First-principles data

| Formula | Case | Method | Zinc-67 nuclear quadrupole coupling constant (NQCC) [MHz] | Spin-up minus spin-down electron count in the atom's Voronoi cell [electrons] |
|---|---|---|---|---|
| ZnO | defect pair of lithium at an interstitial site and silver substituting for zinc (Li_i–Ag_Zn), charge +1, spin 1/2, about Cs symmetry, nucleus: Zn with 4 O at 1.95 to 1.99 Å, 2.97 Å from the atom with the most spin, mean of 2 alike | DD-PBE0 on HSE06 geometries | -8.06 | 0.005 |